reaction in which aqueous acid, as H3O⁺, hydrolyzes the Hf–N bond of a Hf(OH)3-NHHf(OH)3 cluster mimicking an oxidized hafnium nitride surface, 3 further explicit waters, etchant at 1 mol/L, hydrolysis | ωB97M-V/C-PCM//B3LYP-D4 (remark: this method missed its lab check; the vibrations don't confirm a saddle; the metal has fewer neighbors than in many solids, so may react far more easily than its film; the metal may hold too few waters; ωB97M-V's barriers on metals are below measured ones; forms with a further bridge, which can be much lower, were left out) | Gibbs energy of activation at 25 °C taken as the largest increase from the reactants or any preceding minimum: 69.2 kJ mol⁻¹ | log10 of the Eyring rate constant per bond (s⁻¹) at 25 °C and 1 M etchant: 0.7
HfCp2Cl adsorbed on Si-terminated HfSi(210) (axes b < c < a) | rev-vdW-DF2 | shortest Hf-Si distance (adsorbate Hf, surface Si): 2.69 Å | shortest bond between an Hf atom of the adsorbate and an Hf atom of the surface: 3.31 Å | shortest C-Hf distance (adsorbate C, surface Hf): 2.64 Å | shortest H-Hf distance (adsorbate H, surface Hf): 2.22 Å | shortest Cl-Hf distance (adsorbate Cl, surface Hf): 2.58 Å | d_max(Hf-C) within the adsorbate: 2.60 Å
layer of atomic N on the Si-terminated MnP-type RhSi(011) surface, axes b < a < c, 10.1 N atoms/nm² | BEEF-vdW on rescaled rev-vdW-DF2 geometries (remark: the same calculation in rev-vdW-DF2 missed its lab check on pure metals; metastable, as a structure with a displaced host atom lies over 1 eV lower) | average adsorption energy per N atom relative to NH3(g) − 3/2 H2(g), negative if exothermic: 1.43 eV
gaseous MgCp(SMe), name: (cyclopentadienyl)(methanethiolato)magnesium | G0W0@ωB97X-D3(BJ)//ωB97X-D3(BJ) (remark: not checked against measurements) | binding energy of the occupied level numbered 14 from the HOMO, degenerate sets counted once: 27.2 eV
bare 4H-SiC(11-20), surface Si atom (bonded to 3 C, and to S of the adsorbate; 0.1 Å above the adsorbate-free surface's top heavy atom) beside reacted EtSH (split into C2H5S (on Si) and H (on C)), coverage 0.93 per nm² | PBEsol ΔSCF on r2SCAN+rVV10 geometries (remark: its lab check passed, but had no case like this; other products may be lower) | Si 2p3/2 binding energy (referenced to the vacuum level of the adsorbate-free surface, calibrated to one measured line): 105.47 eV | binding energy offset of the silicon 2p3/2 photoemission peak from the substrate's own peak: -0.10 eV
AlN(10-10), with one F on each top Al and one H on each top N, B atom (in BCl2; bonded to 2 Cl, and to F of the surface) of reacted BCl3 (split into BCl2F (with F from the slab, with no bond to the surface) and Cl (on Al)), coverage 1.08 per nm² | r2SCAN on r2SCAN+rVV10 geometries (remark: other products may be lower) | ground-state QTAIM charge of B: 2.21 e | QTAIM charge of B in the presence of the core hole, including the hole's charge: 1.23 e | increase in the adsorbate's Bader electron population with the core hole (an overestimate of the charge transfer): 0.34
non-crystalline In-Ga oxide of metal composition In:Ga = 1:5, O atom (bonded to 3 Ga; 3.37 Å from the defect) at interstitial H (charge -1; as a hydroxyl; nearest metals Ga at 2.5 Å, In at 2.7 Å, Ga at 2.7 Å, Ga at 2.9 Å and Ga at 2.9 Å) | LAK on r2SCAN geometries (remark: such values missed their lab check; a learned potential made the glass; metals trap two of the electrons, and in HSE06 such forms are almost never as stable as charge +1) | C_Q (e²qQ/h) of ¹⁷O: 5.95 MHz
gaseous MgH(NH2), name: amidohydridomagnesium | binary-encounter-Bethe (BEB) theory on Hartree-Fock orbitals with an ωB97M-V threshold (remark: this method missed its lab check) | σ_max (total electron-impact ionization): 6.28 Å²
monoclinic (P21/c) Hf0.5Zr0.5O2, clamped to the polar phase's (011) plane at +2% biaxial strain, in its own lowest orientation, one quasi-random Hf16Zr16O64 cell | HSE06 on r2SCAN+rVV10 geometries (remark: not checked against measurements) | total energy difference with respect to the Pca2_1 ferroelectric film: 38.0 meV per formula unit
N on C's site with added H near the interface of nitrided SiO2 on the polar faces of 4H-SiC, 3.8 Å into the 4H-SiC from interface 1, the Si face, (0001), of 4H-SiC against nitrided SiO2 | r2SCAN (remark: one site in one model; its depth differs with its charge; the same calculation in HSE06 missed its lab check) | position of the +2/0 charge transition level relative to the valence-band maximum of 4H-SiC: 0.82 eV
breakdown of CCF2 already adsorbed on rhodium (100) into CF2* and adsorbed C | r2SCAN+rVV10//rev-vdW-DF2 (remark: not checked against measurements) | energy of reaction with all species adsorbed separately: -0.73 eV
non-crystalline In-Ga oxide of metal composition In:Ga = 1:1, O atom (of those within 4 Å) whose 1s level changes most at interstitial H (charge -1) | LAK on r2SCAN geometries (remark: such values missed their lab check; a learned potential made the glass; some sites include a lasting rearrangement of the glass; most sites probably have a lower form) | absolute value of C_Q(¹⁷O), averaged over 32 sites: 3.88 MHz | minimum absolute nuclear quadrupole coupling constant C_Q of oxygen-17 among 32 sites: 1.56 MHz | maximum magnitude of the ¹⁷O quadrupolar coupling constant C_Q over 32 sites: 5.54 MHz | 1σ dispersion in the magnitude of C_Q (e²qQ/h) for ¹⁷O over 32 sites: 1.05 MHz | ¹⁷O NQCC magnitude abs(C_Q), averaged over the 3 sites where it is bonded to 3 Ga: 4.58 MHz | mean abs(C_Q) of ¹⁷O bonded to 2 In and 1 Ga (7 sites): 3.89 MHz
bixbyite In2O3 (Ia-3), Al(In), S6-symmetric In site, neutral | PBEsol (partly with r2SCAN force constants) + T-matrix (remark: not checked against measurements) | frequency of the lowest phonon-scattering resonance, sharp or broad, determined from scattering phase shifts: 4.6 THz
initially bare Si0.5Ge0.5(100), with buckled dimers (p(2×2)), after adsorbing 6.5 H per nm², 1.23 nm² cell | HSE06//r2SCAN+rVV10 (remark: one random arrangement of the alloy; r2SCAN+rVV10 missed its lab check on level shifts) | ΔE_vac vs. the unmodified surface (referenced to the potential deep in the slab): -0.27 eV
hafnon (HfSiO4), Co(Hf), net spin 5 μB at charge 0 and 4 μB at charge -1 | DD-r2SCAN | offset ΔQ of the potential energy curve minima for charge states 0 and -1: 2.90 amu^½ Å | maximum displacement of any atom between the q = 0 and q = -1 geometries: 0.16 Å
water-phase oxidation of Si-Si in the silicon model cluster SiH(SiH3)(OH)-SiH3 by peroxyacetic acid with HF, 3 further explicit waters, etchant at 1 mol/L, its parts already together, multistep oxidation | ωB97M-V/SMD//B3LYP-D4 (remark: this method missed its lab check) | Gibbs energy of activation at 25 °C taken as the largest increase from the reactants or any preceding minimum: 81.9 kJ mol⁻¹ | log10(k_Eyring/s⁻¹) per bond at 25 °C with 1 mol/L pre-associated etchant: -1.6
monoclinic Ga2O3, vanadium dopant on a gallium site, on the Ga site with 6 O neighbours at a mean 2.00 Å, net spin 1 μB at charge +1 and 2 μB at charge 0 | HSE06 (remark: such values missed their lab check) | lattice relaxation energy in charge state +1, starting from the relaxed structure of charge state 0: 0.99 eV | HR factor, q = +1, starting at the q = 0 geometry: 16 | ħΩ (charge +1, +1/0 configuration coordinate): 56 meV | lattice relaxation energy in charge state 0, starting from the relaxed structure of charge state +1: 1.02 eV | HR factor, q = 0, starting at the q = +1 geometry: 17 | ħΩ (charge 0, +1/0 configuration coordinate): 54 meV
interstitial O2 in amorphous Ga-Zn-O (Ga:Zn = 2:1), mean over sites beside voids, Fermi level at the conduction band minimum, against O2 gas | DD-PBE0 (remark: a learned potential made the glass; not checked against measurements, and a related check on crystals missed; without dispersion) | defect formation energy, q = 0: 0.70 eV | defect formation energy, q = -1: -0.85 eV | defect formation energy, q = -2: -2.26 eV
hydroxylated α-cristobalite SiO2(101) (single silanols, 4.9 OH/nm²), reaction O-H* + SnMe(NMe2)3 → O-Sn(NMe2)3* + CH4 (first ligand exchange), 1.63 nm² cell | r2SCAN+rVV10 (remark: this method missed its lab check on barriers; a barrierless path may exist) | activation energy from the adsorbed state: 1.38 eV | E(TS) − E(separated reactants): 0.03 eV | reverse barrier height measured from the adsorbed product state: 1.87 eV
the reaction cyclo[C(CH3)(NCH3)N(CH3)Si]* → SiC(CH3)(NCH3)2* on Co(0001) | optB88-vdW//rev-vdW-DF2 (remark: the same calculation in rev-vdW-DF2 missed its lab check; an earlier saddle may be higher; only an estimate, as no saddle converged) | transition-state energy relative to the adsorbed reactant: 0.71 eV
single-layer WSe2, one impact of a neutral 35 eV Ar atom, incident along the normal, aimed at a point 0.1 Å from the middle of the widest gap between the top atoms, on a line that passes 1.81 Å from Se at the top and 1.94 Å from Se at the top, slab at 0 K | PBEsol molecular dynamics (remark: not checked against measurements; one trajectory, not a mean) | number of substrate bonds left broken: 0.00
OH on Al/Rh-terminated RhAl(110) with 3.0 preadsorbed AlCl per nm², 1.01 nm² cell | rev-vdW-DF2 (remark: the search may have missed a lower arrangement of the layer) | shortest O-Al distance (adsorbate O, surface Al): 1.79 Å | O–H bond distance in the adsorbate: 0.97 Å
surface reaction SiH3SiHSiH3_ads → SiH3SiH_ads + SiH3_ads on Mo5Si3(110), Si termination | rev-vdW-DF2 (remark: not checked against measurements) | energy of reaction with all species adsorbed separately: -0.99 eV
Mo_Al defect near the amorphous Al2O3/1L MoS2 interface, 2.3 Å into the amorphous Al2O3 from interface 1, at a site bonded to 4 O | HISS (remark: one site in one model; includes a wider rearrangement of the stack; not converged with the cell's size; the same calculation in HSE06 missed its lab check) | effective correlation energy U for defect charge q = +2: 0.55 eV | effective correlation energy U for defect charge q = +1: 1.56 eV